trirutile Bi2MgO6 by r2SCAN+rVV10 → area-averaged γ of the equilibrium crystal shape (ECS) 1.22 J/m^2, Wulff shape flatness 1, E_form (5 nm NP) -1.330 eV per atom
CdZn3Se4 in P-43m, point defect Va_Zn⁰, at the Zn-rich extreme by r2SCAN+rVV10 → E_f 3.7 eV
cubic perovskite CaTiO3 by HSE06 → magnetic moment 0.0 μB per atom
C49 TiSi2 in Cmcm by r²SCAN → shear modulus 115 GPa, Young's modulus (Y) 270 GPa; vs expt.: TiSi2 (C49, Cmcm): Young's modulus 142 GPa (film, wafer curvature); TiSi2 (Fddd): shear modulus 115 GPa